1. rhombohedral CdK2Se2O6 in R-3m, Al(Se) defect, 1 in 8: r2SCAN length of lattice vector a 5.745 angstrom, c 18.74 angstrom, avg. dopant–NN distance (3 neighbors) 1.684 angstrom, per-atom volume change ΔV/V0 0.251 %